First-principles data

| Compound | System | Method | Remark | Core-level Si 2p3/2 binding-energy shift (relative to Si bonded to N and 3 C in gaseous SiMe3(NC4H8)) [eV] |
|---|---|---|---|---|
| α-cristobalite SiO2(101) with 4.9 single silanols per nm² | Si atom (in a molecule with no bond to the surface; bonded to N and 3 C) of intact adsorbed trimethyl(pyrrolidino)silane, coverage 0.61 per nm² | PBEsol ΔSCF on r²SCAN+rVV10 geometries | not checked against measurements | 0.30 |